* supported Re_2 cluster on bare GaN(10-10), prior to any reaction with the substrate: rev-vdW-DF2 (remark: the same calculation in r2SCAN+rVV10 missed its lab check; rests on an intact structure that is metastable against reacting with the surface) energy difference between heaped or upright and flat-lying structures (former minus latter) 1.35 eV
* hexagonal La2O3 in P-3m1, N on O's site next to Zr on La's site, charge -2, on the O site with 6 La at 2.73 Å: r²SCAN (remark: such values missed their lab check, which had only other elements) initial-state La 3d core-level binding-energy shift relative to the perfect crystal, averaged over 2 atoms 2.9 Å from the defect center -0.29 eV, initial-state La 3d core-level binding-energy shift relative to the perfect crystal, averaged over 2 atoms 3.1 Å from the defect center -0.28 eV, initial-state La 3d BE shift vs. pristine bulk (one atom, 4.1 Å from defect center) -0.33 eV, initial-state La 3d core-level binding-energy shift relative to the perfect crystal, averaged over 2 atoms 4.2 Å from the defect center -0.35 eV, initial-state La 3d BE shift vs. pristine bulk (one atom, 4.3 Å from defect center) -0.12 eV, initial-state La 3d BE shift vs. pristine bulk (one atom, 4.9 Å from defect center) -0.39 eV
* clean Ru(0001), band of the symmetric C-H stretch of CH3 bonded to Al (one mode per cell) at the reacting site after the step AlMe3 → AlMe2* + Me*, 1.0 nm² surface cell: rev-vdW-DF2 (remark: the product may have lower forms) mean length of the bonds involved in the stretch 1.103 Å
* chlorine diffusion along the coincidence-site-lattice interface between rhodium (111) and titanium-terminated TiN(111), 16:13 lattice match, 13.9° rotation, strains of -0.4% and -0.4% in TiN: RPBE (remark: the same calculation in r2SCAN missed its lab check; an idealized interface) segregation energy from the Rh lattice interior, most stable bulk site as reference (negative = stable segregation) -0.91 eV
* amorphous gallium zinc oxide with an atomic Ga:Zn ratio of 2:1, Zn atom (neighbours O at 1.85, 1.93, 2.05 and 2.09 Å; nearest metal Ga at 2.68 Å), pristine structure from quench run 8: HSE06 ΔSCF on r2SCAN geometries (remark: not checked against measurements; a learned potential made the glass) XPS chemical shift ΔEb of the Zn 2p level relative to its mean in the defect-free film -0.19 eV
* amorphous indium gallium oxide with an atomic In:Ga ratio of 3:1, O atom (bonded to 3 In; to 3 In and 1 Ga without the defect; 3.95 Å from the defect) at an O vacancy (charge +2; the missing O was bonded to 3 In and 1 Ga; nearest metals In at 2.1 Å, In at 2.2 Å, In at 2.6 Å, Ga at 2.6 Å and In at 3.6 Å): r²SCAN (remark: not checked against measurements; a learned potential made the glass; without the cell's charged background, about 0.2 eV higher per unit of positive charge; with the core hole its sign may differ) O 1s BE shift (initial state only) vs. mean O BE of the defect-free film -0.35 eV, initial-state O 1s core-level binding energy shift relative to the same atom in the defect-free structure -0.46 eV
* α-quartz silicon(IV) oxide, complex of Al substituting for Si and an interstitial Na atom, charge +1, spin 1/2, about C1 symmetry, nucleus: O with 2 Si at 1.60 to 1.63 Å, 2.57 Å from the atom with the most spin: r2SCAN on HSE06 geometries (remark: HSE06, which gave the structure, may spread the hole too far) oxygen-17 quadrupole coupling constant (QCC) -4.65 MHz, integrated spin magnetization in the atom's Voronoi volume 0.077 electrons
* the reaction Co(CH2CHCH2)(CO)3* → Co(CO)3* + CH2CHCH2* on Si-terminated CoSi2(111) precovered with 8.1 H per nm², 1.49 nm² cell: r2SCAN+rVV10//rev-vdW-DF2 (remark: the same calculation in rev-vdW-DF2 missed its lab check on clean surfaces' barriers; the layer has a lower arrangement that the search missed; a lower path may have been missed; any barrier to entering the layer is left out) ETS − E(gas-phase reactant) -0.67 eV
* β-trisilicon tetranitride, complex of a Si-on-N antisite and a Si-on-N antisite, charge +1, spin 1/2, on the N site with 3 Si at a mean 1.73 Å and the N site with 3 Si at a mean 1.73 Å, about C3 symmetry, nucleus: Si with 4 Si at 2.20 to 2.43 Å, part of the defect, 2.43 Å from the atom with the most spin: HSE (remark: this charge is never the stable one; the isotropic part lacks core polarization) ²⁹Si A-tensor principal component of least magnitude -14.0 MHz, middle principal silicon-29 HFC value by magnitude -14.0 MHz, largest-magnitude principal component of A(²⁹Si) -142 MHz
* 4H-carborundum, complex of Be substituting for Si and an interstitial H atom, 4H polytype, charge 0, spin 1/2, on the quasi-cubic site of Si, about C1 symmetry, nucleus: C with 3 Si at 1.86 to 1.87 Å and 1 Be at 1.93 Å, with the most spin: PBEsol on HSE06 geometries isotropic ¹³C hyperfine coupling constant 12.9 MHz, dipolar ¹³C hyperfine coupling constant T (A∥ = a_iso + 2T) 15.7 MHz, integrated spin magnetization in the atom's Voronoi volume 0.159 electrons
* HfSiO4 (hafnium(IV) silicate) in I4_1/amd, #141, complex of a Si-on-Hf antisite and an interstitial H atom, charge +1, atom: Si with 5 O at 1.69 to 1.96 Å and 1 Si at 2.53 Å, part of the defect: HSE06 ΔSCF on r2SCAN geometries (remark: such values missed their lab check; the frozen core may make Si's shifts 10 to 20% too large) Si 2p core-level shift relative to the perfect crystal 2.72 eV
* gaseous Cu(Me-amd)2⁻, singlet, rearranged, anion of: bis(N,N'-dimethylacetamidinato)copper: ωB97X-D3(BJ) shortest Cu–N distance 1.889 Å
* In-Ga-Zn oxide (amorphous, 3:2:1 metal atomic ratio), Ga atom (neighbours O at 1.81, 1.85 and 1.93 Å; H at 1.66 Å; nearest metal In at 3.16 Å; 1.66 Å from the defect) at an O vacancy holding one H (charge +1; as H on metal; the missing O was bonded to 2 In, 1 Ga and 1 Zn; nearest metals Ga at 1.9 Å, Zn at 2.1 Å, In at 2.3 Å, In at 2.7 Å and In at 3.2 Å): HSE06 ΔSCF on r2SCAN geometries (remark: not checked against measurements; a learned potential made the glass; without the cell's charged background, about 0.2 eV higher per unit of positive charge) XPS chemical shift ΔEb of the Ga 2p level relative to its mean in the defect-free film 0.23 eV
* the second transition state in the aqueous cleavage of the In-O bond of InCl2(H2O)-OIn(OH)2(H2O) (a cluster model of In2O3) by H2O2 (keeping its O-O bond), 3 further explicit waters, etchant at 1 mol/L, a path on which the metal first binds the new group; at this point: H transfer: ωB97M-V/SMD//B3LYP-D4 Wiberg bond index of the In–O bond to the leaving group 0.36, IAO charge on the central In atom 1.30 e, intrinsic atomic orbital (IAO) charge of the departing oxygen -0.90 e
* α-aluminum(III) oxide, complex of Ga substituting for Al and La substituting for Al, charge state -2: r²SCAN Bader charge on a single O atom at 1.6 Å from the defect centre -1.53 e, Bader charge on a single O atom at 1.9 Å from the defect centre -1.66 e, Bader charge on a single O atom at 2.2 Å from the defect centre -1.65 e, Bader charge on a single O atom at 2.4 Å from the defect centre -1.68 e, Bader charge on a single Al atom at 2.5 Å from the defect centre 2.52 e, average Bader charge of 2 O atoms 2.8 Å from the defect center -1.61 e
* zinc-blende gallium(III) antimonide in F-43m, #216, Ni substituting for Ga, net spin moment: 2 μB for charge -1, 1 μB for charge -2: HISS (remark: such barriers missed their lab check, and real ones can be far lower) height of the crossing point above the initial-state minimum in the configuration coordinate diagram, electron capture at q = -1 0.29 eV, electron capture barrier from Marcus theory (initial charge state -1) 0.19 eV, nonradiative hole capture barrier in the Marcus approximation, charge state -2 before capture 0.56 eV
* free-standing Hf0.5Zr0.5O2 slab (parent phase: monoclinic P21/c, orientation: (-111), cation layers: 6), Hf and Zr in alternate planes, bare, doped with 1 Y for Hf and 1 interstitial H per 44 Å² cell, dopants in the second cation layer: PBEsol on r2SCAN+rVV10 geometries (remark: not checked against measurements) incorporation energy of Y from bixbyite Y2O3 and H2O, with monoclinic HfO2 as by-product 0.055 eV per Y, dopant-induced shift in the vacuum-level step ΔE_vac (dopant side minus far side) 0.08 eV
* In-Ga-Zn oxide (amorphous, 1:2:1 metal atomic ratio), O atom (bonded to 3 Ga at 1.83 to 1.99 Å), pristine structure from quench run 6: HSE06 on r2SCAN geometries (remark: such values missed their lab check; a learned potential made the glass) ¹⁷O quadrupolar coupling constant C_Q 5.92 MHz
* anatase TiO2:Cl (I41/amd) with Cl_O on 0.781% of O sites, 4.6×10²⁰ cm⁻³, neutral dopants in periodic images, cell of undoped host at r2SCAN, Cs, no SOC: TASK on r2SCAN geometries (remark: not checked against measurements; another form is close in energy, and other methods may prefer it) band velocity renormalization v/v_undoped at the Fermi surface (corrected for Brillouin-zone folding) 0.96, spectral weight of the unfolded band at the Fermi surface 96 %, Cl band character at EF 0.0 %, site-projected band weight at the Fermi surface (replaced atom, before doping) 0.0 %
* reaction Al(CH3CH(CH2)CH3)3* → Al(CH3CH(CH2)CH3)2* + CH3CH(CH2)CH3* on Al-terminated θ-CuAl2(001) precovered with 1.6 hfac per nm², 1.83 nm² cell, hfac: hexafluoroacetylacetonate: harmonic transition-state theory on rev-vdW-DF2 (remark: this method missed its lab check on clean surfaces' barriers; the surface itself rearranges; it may split as it lands; the barrier may be far too high, as the top wasn't joined to the reactant; no saddle, as the path falls straight to the products; may be too fast, as any rise to the separated fragments isn't counted) log10 kf(200 °C) in s⁻¹ 5.9, log10 kf(300 °C) in s⁻¹ 6.6, log10 kf(400 °C) in s⁻¹ 7.1
* HfN (hafnium(III) nitride) in Fm-3m, #225, Sb substituting for Hf: RPBE on r2SCAN geometries (remark: not checked against measurements) heat of solution of antimony (references: bulk Sb and bulk Hf) 6.84 eV
* amorphous-state ZrF4, reaction Zr* + 4 F* + 3 C2H6(g) → Zr vacancy + ZrF(C2H5)3(g) + 3 HF(g) at a top Zr atom (originally bonded to 6 F), 1.39 nm² supercell: RPBE//r2SCAN+rVV10 (remark: r2SCAN+rVV10 missed its lab check on which materials etch; one site of one small amorphous model) ΔE_rxn per atom removed (overall reaction) 9.01 eV
* gaseous Ru(CO)4, name: tetracarbonylruthenium: G0W0@ωB97X-D3(BJ)//ωB97X-D3(BJ) (remark: not checked against measurements) ionization energy of occupied level 1, counted from the highest, degenerate levels grouped 8.1 eV, ionization energy of occupied level 2, counted from the highest, degenerate levels grouped 8.3 eV, ionization energy of occupied level 3, counted from the highest, degenerate levels grouped 9.2 eV, ionization energy of occupied level 4, counted from the highest, degenerate levels grouped 10.1 eV, ionization energy of occupied level 5, counted from the highest, degenerate levels grouped 14.5 eV, ionization energy of occupied level 6, counted from the highest, degenerate levels grouped 15.7 eV
* stibnite diantimony trisulfide, Sn substituting for S, substituting at Wyckoff site 4c with 3 Sb around it at a mean 2.75 Å, best-case growth environment for doping, Sn at -0.51 eV and S at -0.53 eV versus their elemental reservoirs: r2SCAN+rVV10 with HSE06 band edges (remark: not checked against measurements) formation energy in the -1 charge state with the Fermi level at the valence band maximum 3.11 eV, formation energy in the -2 charge state with the Fermi level at the valence band maximum 4.38 eV, formation energy (EF = Eg/2) 1.54 eV
* monoclinic HfO2 in P21/c, Sn on Hf's site next to interstitial H, net spin 1 μB at charge 0 and 0 μB at charge -1, in a metastable form at charge 0: HISS + one-dimensional multiphonon theory with HSE06 coupling (remark: one charge is never the lowest (negative U); it has rearranged away from the named sites; one vibration describes it poorly; such values missed their lab check badly, and real capture can be far faster) direct nonradiative multiphonon electron capture cross section at room temperature, initial charge state 0 2.1e-18 cm²
* reaction 5 MoCl5(g) + 3 SiCl4(g) + 37/2 H2(g) → Mo5Si3(s) + 37 HCl(g): ωB97M-V with measured sublimation enthalpies and rev-vdW-DF2's formation energy of the solid (remark: this method missed its lab check) reaction enthalpy at 298 K 0.47 eV
* clean (2×2) adatom-reconstructed Si(111) surface, with rest atoms, after uptake of 11.7 F atoms/nm², removal of one surface atom as SiF2(g), 1.53 nm² supercell: rev-vdW-DF2//r2SCAN+rVV10 (remark: not checked against measurements; a rebuilt layer, which a real surface needn't reach; an upper bound) E_removal (easiest site found, any ligands from the surface) 1.90 eV
* clean W(110), C atom (in C2H6Al; bonded to 3 H and Al, and to W of the surface) of the adsorbed product of the step AlHMe2 → AlMe2* + H*, coverage = 0.88/nm2: r2SCAN ΔSCF on r2SCAN+rVV10 geometries (remark: not checked against measurements; the product may have lower forms) core-level C 1s binding-energy shift (relative to C bonded to 3 H and Al in gaseous AlHMe2, after adding the adsorbate-free surface's work function) -1.37 eV, initial-state part of the C 1s shift (relative to C bonded to 3 H and Al in gaseous AlHMe2, after adding the adsorbate-free surface's work function) 1.60 eV, final-state (screening) part of the C 1s shift (relative to C bonded to 3 H and Al in gaseous AlHMe2, after adding the adsorbate-free surface's work function) -2.97 eV
* cuprite (red copper oxide), interstitial H atom, total magnetic moment 1 μB for q = 0 and 0 μB for q = -1, metastable configuration at q = 0: DD-r2SCAN + one-dimensional multiphonon theory with HSE06 coupling (remark: one vibration describes it poorly; from an extrapolated curve; other routes probably dominate; such values missed their lab check badly, and real capture can be far faster) direct multiphonon hole capture cross-section at room temperature, charge state -1 7.3e-22 cm²
* reaction cyclo[CCCHCHCH]* → CHCHCHCC* on Al/Cu-terminated η2-CuAl(001) (axes b < c < a): r2SCAN+rVV10//rev-vdW-DF2 (remark: not checked against measurements; the surface itself rearranges) surface reaction energy ΔE, each adsorbate in its own cell 1.42 eV
* In-Ga-Zn oxide (amorphous, 2:3:1 metal atomic ratio), Ga atom (bonded to 4 O; 3.73 Å from the defect) at an O vacancy (charge 0; the missing O was bonded to 1 In, 1 Ga and 1 Zn; nearest metals In at 1.8 Å, Ga at 2.0 Å, Zn at 2.2 Å, In at 3.3 Å and In at 3.5 Å): r²SCAN (remark: not checked against measurements; a learned potential made the glass; includes a lasting rearrangement of the glass; with the core hole its sign may differ) Ga 1s BE shift (initial state only) vs. mean Ga BE of the defect-free film -0.16 eV, initial-state Ga 1s core-level binding energy shift relative to the same atom in the defect-free structure -0.08 eV
* C-type yttrium sesquioxide, Bi substituting for Y, Y site type: 6 × O at mean 2.28 Å, spin polarization 0 μB at q = +2 and 1 μB at q = +1: DD-r2SCAN (remark: one charge is never the lowest (negative U); the host also self-traps holes; such values missed their lab check) 0 K emission peak width (FWHM) for capture of a VBM hole by the +1 charge state 0.64 eV